r²SCAN on HSE06 geometries run on α-quartz SiO2, germanium dopant on a silicon site paired with an oxygen interstitial (Ge_Si–O_i), charge -1, spin 1/2, about C1 symmetry, nucleus: O with 2 Si at 1.59 to 1.62 Å, 4.49 Å from the atom with the most spin finished: eQV_zz/h at the ¹⁷O nucleus = -5.65 MHz, integrated spin magnetization in the atom's Voronoi volume = 0.016 electrons